r2SCAN+rVV10 run on Cu(001) coating on CaMoO4(001) finished: vertical distance across the interface = 1.95 Å
r2SCAN+rVV10 run on film of bcc Ta(110) on anti-PbCl2-type Cs2S(001) (remark: this method failed a lab check: work of separation) finished: work of separation per unit area = 1.20 J/m2
r2SCAN+rVV10 run on film of cubic MgS(100) on cubic CdS(100) finished: work of separation per unit area = 0.441 J/m2, minimum interfacial distance = 2.65 Å, potential step due to the interface dipole = -0.623 eV
r2SCAN+rVV10 run on film of cubic ZnS(111)A on hexagonal Sr3GaN3(0001) finished: work of separation per unit area = 1.34 J/m2, minimum interfacial distance = 2.13 Å, potential step due to the interface dipole = 2.16 eV
r2SCAN+rVV10 run on film of hexagonal Ti(0001) on hexagonal Al5C3N(0001) (remark: this method failed a lab check: work of separation) finished: work of separation per unit area = 2.40 J/m2
r2SCAN+rVV10 with HSE06 band edges run on tetragonal TiAl(001) deposited on orthorhombic Rb2ZnCl4(001) (remark: this method failed a lab check: a barrier's change between two metals on one substrate) finished: n-type Schottky barrier height = 0.713 eV, p-type Schottky barrier height = 5.25 eV
r2SCAN+rVV10 with HSE06 band edges run on Fm-3m CaO(100) on Pmc21 ScAlN2(010) [wurtzite (10-10)] finished: Ev(CaO) - Ev(ScAlN2) = -1.39 eV, Ec(CaO) - Ec(ScAlN2) = -0.292 eV
r2SCAN+rVV10 with HSE06 band edges run on cubic Cu3TaSe4(110)/cubic CeO2(110) junction finished: Ev(Cu3TaSe4) - Ev(CeO2) = 1.78 eV, Ec(Cu3TaSe4) - Ec(CeO2) = 0.701 eV